MgGeSb₂ (space group R3m) by DFT (PBEsol) => mean density of states in a window of roughly ±0.2 eV centred on EF 0.368 states/eV per atom, avg. Fermi velocity vF 3.856 10⁵ m/s